First-principles data

We ran r2SCAN on CsCl-type CoTi(110) (film thickness 8.4 Å) (remark: doubtful) and found that its electron work function is 4.1 eV.
We ran MACE-MPA-0+D3(BJ) (machine-learned potential) on Se at the As position (site 5 of 6) in ordered In$_{0.875}$Ga$_{0.125}$As (Pmm2, no. 25) (1 out of 16) and found that its substitutional energy is -0.1 eV.